scandium indium gallium oxide ScIn2GaO6 [R3, No. 146]
functional: DFT (PBEsol)
B_0: 185 GPa

Ca3BaS [Pm-3m]
functional: DFT (PBE)
B_0: 23 GPa

lead germanide PbGe [F-43m, No. 216], using the SnGe cell parameters
functional: MACE-MPA-0 (machine-learned potential)
B_0: 84 GPa

barium indium arsenide BaInAs [P3m1, No. 156]
functional: SevenNet-0+D3(BJ) (machine-learned potential)
B_0: 35 GPa

Cd3H4O5 [P-3m1, No. 164]
functional: rev-vdW-DF2
B_0: 52 GPa

Pd-Cd-Al compound Pd2CdAl3 [Fmm2, No. 42]
functional: PET-OMat-S (machine-learned potential)
B_0: 87 GPa

sodium lead iodide NaPbI3 [Pm-3m, No. 221]
functional: PET-OMat-S (machine-learned potential)
B_0: 16 GPa

GeSSe [P3m1, No. 156]
functional: PBE+D3(BJ)
B_0: 39 GPa